Calculated properties

When the reaction Ru(chd)(CO)3 → Ru(chd)(CO)2* + CO (Ru(chd)(CO)3 = tricarbonyl(1,3-cyclohexadiene)ruthenium) on NH2/NH3-terminated AlN(0001), with NH2 on 3/4 and NH3 on 1/4 of the topmost Al atoms (1.00 nm² of surface per supercell) is calculated with r2SCAN+rVV10 (remark: the polar slab has an unscreened field), the length of the new Ru-N bond in the product is 2.34 Å.